HSE06 hybrid DFT gives orthorhombic Cs₃PaO₄ [Pmmm] a computed Eg (direct) of 2.51 eV.
r2SCAN meta-GGA gives Sr2MgMn3Sb4 [C2] a computed Eg (direct) of 0.65 eV.
r2SCAN meta-GGA gives tetragonal Sr₂NiH₆ [I4/mmm] a net magnetic moment μ of 0.00 Bohr magnetons per atom.
r2SCAN+U+rVV10 gives NiTi(OH)6 [R3] a net magnetic moment μ of 0.00 Bohr magnetons per atom.
r2SCAN meta-GGA predicts that trigonal Li₂ZrAs₂ [P3̄m1] has a shear modulus of 46.3 GPa and a tensile modulus of 111 GPa.
r2SCAN+rVV10 predicts that tetragonal Tl₂MnGeTe₄ [I4̄2m] has a net magnetic moment μ of 0.00 Bohr magnetons per atom.
HSE06 hybrid DFT predicts that tetragonal Li₃PO₂F₄ [P4̄2₁m] has a computed Eg (direct) of 8.11 eV, a density of 2.14 g/cm³ and an energy relative to competing phases of 9 meV per atom.
r2SCAN meta-GGA predicts that orthorhombic Th₂RuSi₃ [C222₁] has a formation energy of -0.84 eV/atom.
r2SCAN meta-GGA predicts that ScIr4InAs [P4/mmm] has an average volume per atom of 16.3 Å³/atom.
HSE06 hybrid DFT gives triclinic Cd₃V₂O₈ [P1̄] a computed Eg (direct) of 4.14 eV.
HSE06 hybrid DFT predicts that monoclinic SbAsO₃ [P2₁/c] has a computed energy gap of 4.49 eV.
r2SCAN+U+rVV10 predicts that trigonal Mn₄NBr₅ [P3̄m1] has a density of 4.52 g/cm³, an energy relative to competing phases of 51 meV per atom and a D(EF) of 0.01 per eV per atom.